chromium tantalum carbide CrTaC2 [P4/mmm], (110) surface, 6.5 Å slab | v2-sregTM | average DOS within approximately ±0.2 eV of the Fermi level 0.564 states/eV per atom | spin polarization around the Fermi energy 48.82 % | largest local spin magnetic moment μ_spin 2.005 μ_B
manganese cobalt silicide Mn5Co6Si [Immm], (001) surface, 11.9 Å slab | DFT (r2SCAN) | average DOS within approximately ±0.2 eV of the Fermi level 0.662 states/eV per atom | spin polarization around the Fermi energy 38.03 % | largest local spin magnetic moment μ_spin 3.703 μ_B
BaSrAu4, (100) film, about 7 Å thick ({11-20} on the underlying hexagonal axes), with Cu for the outermost Au | DFT (r2SCAN) | average DOS within approximately ±0.2 eV of the Fermi level 0.373 states/eV per atom
intermetallic TiCoNiZn [I-4m2] | DFT-PBEsol | average DOS within approximately ±0.2 eV of the Fermi level 0.460 states/eV per atom | avg. Fermi velocity vF 3.903 10⁵ m/s | isotropic shear modulus μ (Hill approximation) 78.54 GPa | Hill Young's modulus EH 207.2 GPa | elastic constant C11 259.9 GPa | elastic constant C12 142.2 GPa
SrAg2GaSn [Imm2], (010) surface, 9.0 Å film | r2SCAN+SOC | average DOS within approximately ±0.2 eV of the Fermi level 0.538 states/eV per atom
intermetallic Ba3Au4Cu2 [C2/m] | SOGGA | average DOS within approximately ±0.2 eV of the Fermi level 0.397 states/eV per atom
(100) intermetallic La4RuIr surface [Cmmm], 4.7 Å slab | HISS+SOC (remark: doubtful) | average DOS within approximately ±0.2 eV of the Fermi level 0.896 states/eV per atom
Ag8Ge [I4/mmm] | DFT (r2SCAN) | average DOS within approximately ±0.2 eV of the Fermi level 0.241 states/eV per atom
tantalum vanadium germanide TaVGe [P4/nmm], (100) surface, 7.1 Å slab | DFT-PBEsol | average DOS within approximately ±0.2 eV of the Fermi level 0.895 states/eV per atom
(11-20) C40 VSi2 surface, 9.8 Å slab | DFT (r2SCAN) | average DOS within approximately ±0.2 eV of the Fermi level 0.587 states/eV per atom
(010) Sc3GeTe2 surface [C2/c], 6.0 Å slab | hybrid DFT (HSE06) | average DOS within approximately ±0.2 eV of the Fermi level 0.393 states/eV per atom
In3Se2S2 [C2/m], (010) surface, 9.6 Å film | TASK | average DOS within approximately ±0.2 eV of the Fermi level 0.101 states/eV per atom
(010) intermetallic Sc6Cu5Zn surface [Cmmm], 13.7 Å slab | r2SCAN+D3(BJ) | average DOS within approximately ±0.2 eV of the Fermi level 0.786 states/eV per atom
(100) intermetallic BaZn3Ga surface [I4mm], 4.5 Å slab | BEEF-vdW | average DOS within approximately ±0.2 eV of the Fermi level 0.699 states/eV per atom
chromium titanium zirconium nitride CrTiZrN3 [I4mm], (110) surface, 8.7 Å slab | DFT (r2SCAN) | average DOS within approximately ±0.2 eV of the Fermi level 0.269 states/eV per atom | spin polarization around the Fermi energy -30.11 % | largest local spin magnetic moment μ_spin 3.038 μ_B
YPd2Sn2 [P4/nmm], (100) surface, 8.8 Å film | DFT (r2SCAN) | average DOS within approximately ±0.2 eV of the Fermi level 0.521 states/eV per atom